clean m-ZrO2(-111), O atom (in C5H7O2; bonded to C, and to Zr of the surface; one of 2 alike) of reacted acetylacetone (enol) (split into C5H7O2 (on Zr) and H (on O)), adsorbed at a surface density of 0.75 × 10¹⁴ per cm² | r2SCAN ΔSCF on r2SCAN+rVV10 geometries (remark: its lab check passed, but had no case like this; other products may be lower) | oxygen 1s ionisation energy referred to the adsorbate-free surface's vacuum level after calibration against a single measured line 536.57 eV | XPS chemical shift of O 1s from the substrate component 1.42 eV | O 1s BE shift from the substrate line (initial-state part only) 0.54 eV | ΔBE_final(O 1s) vs. substrate peak 0.88 eV
peroxide defect (q = +2) formed by hole self-trapping in amorphous In-Zn oxide with In:Zn = 1:5 | DD-PBE0 (remark: a learned potential made the glass; not checked against measurements, and a related check on crystals missed) | σ[ε(+2/0)] across sites at the VBM 0.20 eV | std. dev. over VBM sites of the (+2/0) CTL above the VBM 0.15 eV